Within r²SCAN+U, Co5LaO15Sr4 (#5) is found to have a d(log moment)/d(log volume) of 0.42 and a bulk modulus of elasticity of 144 GPa. Within r2SCAN, V2Fe4GeSi (P4/mmm) is found to have a d(log moment)/d(log volume) of 2.71 and a bulk modulus of elasticity of 193 GPa. In experiments on Cr (Im-3m), the bulk modulus is 161.87 GPa (cubic, 298 K). Within r2SCAN, bcc Cr is found to have a d(log moment)/d(log volume) of 1.59 and a bulk modulus of elasticity of 108 GPa. Within r2SCAN, MgTi3Zn4 (#47) is found to have a d(log moment)/d(log volume) of 2.24 and a bulk modulus of elasticity of 102 GPa. Within r2SCAN, Ni8RuS8 (#225) is found to have a d(log moment)/d(log volume) of 1.00 and a bulk modulus of elasticity of 138 GPa. VCoIr (P63/mmc) was studied in r2SCAN, where its d(log moment)/d(log volume) equals 3.33 and its bulk modulus of elasticity equals 260 GPa. Ba2Sb2Y (#72) was studied in r²SCAN+rVV10, where its d(log moment)/d(log volume) equals 1.07 and its bulk modulus of elasticity equals 33.1 GPa. Within r2SCAN, EuPb2Pd (#63) is found to have a d(log moment)/d(log volume) of 0.04 and a bulk modulus of elasticity of 56.6 GPa. Within r2SCAN, TiTaNb (P3m1) is found to have a d(log moment)/d(log volume) of 12.0 and a bulk modulus of elasticity of 154 GPa. Ca10FSi6 (#121) was studied in r2SCAN, where its d(log moment)/d(log volume) equals 0.17 and its bulk modulus of elasticity equals 46.2 GPa. Mn4RhTa5 (#123) was studied in r2SCAN, where its d(log moment)/d(log volume) equals 1.69 and its bulk modulus of elasticity equals 252 GPa. Within r²SCAN+rVV10, MoSSe9V4 (#160) is found to have a d(log moment)/d(log volume) of 0.48 and a bulk modulus of elasticity of 34.3 GPa. Ca3O6Pt (#148) was studied in r2SCAN, where its d(log moment)/d(log volume) equals 0.02 and its bulk modulus of elasticity equals 112 GPa. Within r2SCAN, Ti3Pt3Zn2 (Immm) is found to have a d(log moment)/d(log volume) of 1.13 and a bulk modulus of elasticity of 179 GPa. Within r2SCAN, AuCoMg2N (#123) is found to have a d(log moment)/d(log volume) of 0.41 and a bulk modulus of elasticity of 114 GPa. Within r2SCAN, Cu2LaRh3 (#191) is found to have a d(log moment)/d(log volume) of 8.87 and a bulk modulus of elasticity of 155 GPa.